Simulation summary

| compound | case | functional | remark | result |
|---|---|---|---|---|
| fourth transition state in the aqueous cleavage of the Ge-Ge bond of GeHF2-GeH3 (a cluster model of germanium) by HF2⁻ | 3 further explicit waters, etchant at 1 mol/L, associative path; at this point: 2 H transfers | B3LYP-D4/C-PCM | - | Ge–Ge_LG distance (LG: leaving group) 4.388 angstrom; magnitude of the imaginary wavenumber 180 1/cm |
| second transition state in the aqueous cleavage of the Ge-Ge bond of Ge(GeH3)F2-GeH3 (a cluster model of germanium) by F⁻ | 3 further explicit waters, etchant at 1 mol/L, associative path; at this point: Ge-O forms | B3LYP-D4/C-PCM | - | Ge–Ge_LG distance (LG: leaving group) 2.480 angstrom; magnitude of the imaginary wavenumber 50 1/cm; forming Ge–O bond distance 2.848 angstrom; bond angle between the attacking and departing groups 76 ° |
| second transition state in the aqueous cleavage of the Ge-Ge bond of GeH3-GeH3 (a cluster model of germanium) by water | 3 further explicit waters, in pure water, direct path with no adduct; at this point: H transfer | B3LYP-D4/C-PCM | - | Ge–Ge_LG distance (LG: leaving group) 4.242 angstrom; magnitude of the imaginary wavenumber 217 1/cm |
| intermediate in the aqueous oxidation of the Ge-Ge bond of Ge(OH)3-GeH3 (a cluster model of germanium) by H2O2 | 3 further explicit waters, etchant at 1 mol/L, multistep oxidation; at this point: adduct | B3LYP-D4/C-PCM | - | Ge–Ge_LG distance (LG: leaving group) 2.446 angstrom |
| second transition state in the aqueous cleavage of the Ge-Ge bond of GeH(GeH3)(OH)-GeH3 (a cluster model of germanium) by F⁻ | 3 further explicit waters, etchant at 1 mol/L, direct path with no adduct; at this point: H transfer | B3LYP-D4/C-PCM | - | Ge–Ge_LG distance (LG: leaving group) 4.113 angstrom; magnitude of the imaginary wavenumber 1398 1/cm |
| the third intermediate in the aqueous cleavage of the Ge-Ge bond of Ge(OH)2-Ge on an edge of a ten-atom cage cut from germanium and capped with H, as on a (100) face (a cluster model of germanium) by HF | 3 further explicit waters, etchant at 1 mol/L, associative path; at this point: with the bond broken and a new group on the center | B3LYP-D4/C-PCM | - | Ge–Ge_LG distance (LG: leaving group) 4.225 angstrom; interatomic distance between Ge and F in the new bond 1.782 angstrom; entering group–reaction centre–leaving group bond angle 149 ° |
| first transition state in the aqueous cleavage of the Ge-Ge bond of Ge(GeH3)(OH)2-GeH3 (a cluster model of germanium) by water (helped by F⁻) | 3 further explicit waters, etchant at 1 mol/L, direct path with no adduct; at this point: Ge-O forms, Ge-Ge breaks and H transfer | B3LYP-D4/C-PCM | - | Ge–Ge_LG distance (LG: leaving group) 3.408 angstrom; magnitude of the imaginary wavenumber 44 1/cm; forming Ge–O bond distance 1.834 angstrom; bond angle between the attacking and departing groups 170 ° |
| first transition state in the aqueous cleavage of the Ge-Ge bond of GeH2(OH)-GeH3 (a cluster model of germanium) by HF2⁻ | 3 further explicit waters, etchant at 1 mol/L, direct path with no adduct; at this point: Ge-F forms and Ge-Ge breaks | B3LYP-D4/C-PCM | the vibrations don't confirm a saddle | Ge–Ge_LG distance (LG: leaving group) 3.441 angstrom; magnitude of the imaginary wavenumber 28 1/cm; forming Ge–F bond distance 1.839 angstrom; bond angle between the attacking and departing groups 173 ° |
| second intermediate in the aqueous cleavage of the Ge-Ge bond of GeH(GeH3)F-GeH3 (a cluster model of germanium) by HF | 3 further explicit waters, etchant at 1 mol/L, associative path; at this point: with the bond broken and a new group on the center | B3LYP-D4/C-PCM | - | Ge–Ge_LG distance (LG: leaving group) 5.442 angstrom |
| first intermediate in the aqueous cleavage of the Ge-Ge bond of Ge(GeH3)2(OH)-GeH3 (a cluster model of germanium) by OH⁻ | 3 further explicit waters, etchant at 1 mol/L, associative path; at this point: adduct | B3LYP-D4/C-PCM | - | Ge–Ge_LG distance (LG: leaving group) 2.441 angstrom |
| first transition state in the aqueous oxidation of the Ge-Ge bond of GeHF2-GeH3 (a cluster model of germanium) by peracetic acid | 3 further explicit waters, etchant at 1 mol/L, multistep oxidation; at this point: Ge-O forms and H transfer | B3LYP-D4/C-PCM | - | Ge–Ge_LG distance (LG: leaving group) 2.441 angstrom; magnitude of the imaginary wavenumber 479 1/cm; forming Ge–O bond distance 2.232 angstrom; bond angle between the attacking and departing groups 85 ° |
| third transition state in the aqueous cleavage of the Ge-Ge bond of Ge(GeH3)(OH)2-GeH3 (a cluster model of germanium) by HF with acetic acid | 3 further explicit waters, etchant at 1 mol/L, its parts already together, associative path; at this point: 2 H transfers | B3LYP-D4/C-PCM | - | Ge–Ge_LG distance (LG: leaving group) 6.104 angstrom; magnitude of the imaginary wavenumber 275 1/cm |
| first transition state in the aqueous cleavage of the Ge-Ge bond of Ge(GeH3)2(OH)-GeH3 (a cluster model of germanium) by HF | 3 further explicit waters, etchant at 1 mol/L, direct path with no adduct; at this point: Ge-F forms, Ge-Ge breaks and 2 H transfers | B3LYP-D4/C-PCM | - | Ge–Ge_LG distance (LG: leaving group) 3.749 angstrom; magnitude of the imaginary wavenumber 44 1/cm; forming Ge–F bond distance 1.835 angstrom; bond angle between the attacking and departing groups 154 ° |
| first intermediate in the aqueous cleavage of the Ge-Ge bond of GeH(GeH3)F-GeH3 (a cluster model of germanium) by water | 3 further explicit waters, in pure water, associative path; at this point: adduct | B3LYP-D4/C-PCM | - | Ge–Ge_LG distance (LG: leaving group) 2.439 angstrom; interatomic distance between Ge and O in the new bond 2.518 angstrom; entering group–reaction centre–leaving group bond angle 85 ° |
| the first intermediate in the aqueous cleavage of the Ge-Ge bond of Ge(OH)3-GeH3 (a cluster model of germanium) by OH⁻ | 3 further explicit waters, etchant at 1 mol/L, associative path; at this point: adduct | B3LYP-D4/C-PCM | - | Ge–Ge_LG distance (LG: leaving group) 2.445 angstrom |
| third transition state in the aqueous cleavage of the Ge-Ge bond of Ge(OH)3-GeH3 (a cluster model of germanium) by water | 3 further explicit waters, in pure water, associative path; at this point: 2 H transfers | B3LYP-D4/C-PCM | - | Ge–Ge_LG distance (LG: leaving group) 4.111 angstrom; magnitude of the imaginary wavenumber 1296 1/cm |